Calculated properties

Within PET-MAD-S 1.6 (machine-learned potential), MgInAlTe₄ [No. 82] is found to have a lowest zone-center optical phonon frequency (negative if imaginary) of 55.77 cm^-1.

Within r2SCAN, Ag2Ga2S3Te [C2] (-1.5% biaxial strain in the (001) plane) is found to have a lowest zone-center optical phonon frequency (negative if imaginary) of 18.67 cm^-1.